formula, symmetry, method, result, experiment
orthorhombic GeS, Pnma, r²SCAN+rVV10, density ρ 4.12 g/cm^3; signed distance to the hull of all other phases (positive above) 20 meV per atom; E_coh per atom 3.85 eV per atom, "density = 4.24 g/cm³ (orthorhombic, single crystal, calculated from X-ray cell), cohesive energy = 715 kJ/mol, or 3.71 eV per atom (heats of formation)"
FeInIrS5, "C2/m, monoclinic", r²SCAN+rVV10, density ρ 5.43 g/cm^3; signed distance to the hull of all other phases (positive above) 127 meV per atom; E_coh per atom 4.31 eV per atom; density of states at the Fermi energy 0.27 per eV per atom, -
Co3NiSn2, "P-3, trigonal", r2SCAN, density ρ 8.47 g/cm^3; signed distance to the hull of all other phases (positive above) 45 meV per atom; E_coh per atom 4.25 eV per atom; density of states at the Fermi energy 0.53 per eV per atom, -
TiSiOF6, "P-1, triclinic", r²SCAN+rVV10, density ρ 2.63 g/cm^3; signed distance to the hull of all other phases (positive above) 24 meV per atom; E_coh per atom 5.46 eV per atom, -
GaB, "Fmmm, orthorhombic", r2SCAN, density ρ 5.64 g/cm^3; signed distance to the hull of all other phases (positive above) 337 meV per atom; E_coh per atom 4.18 eV per atom; density of states at the Fermi energy 0.20 per eV per atom, -
BeWN2, P63mc, r2SCAN, density ρ 10.35 g/cm^3; E_coh per atom 6.25 eV per atom, -
boron trisulfide (B2S3), "C2, monoclinic", r2SCAN, density ρ 0.95 g/cm^3; signed distance to the hull of all other phases (positive above) 36 meV per atom; E_coh per atom 4.71 eV per atom, "B2S3 (amorphous, vitreous): density = 1.55 g/cm³; B2S3 (phase not stated): cohesive energy = 4.4 eV per atom (heats of formation)"
Ag3PtSbTe4, "P2_1/c, monoclinic", r²SCAN+rVV10, density ρ 8.49 g/cm^3; signed distance to the hull of all other phases (positive above) 34 meV per atom; E_coh per atom 3.34 eV per atom; density of states at the Fermi energy 0.29 per eV per atom, -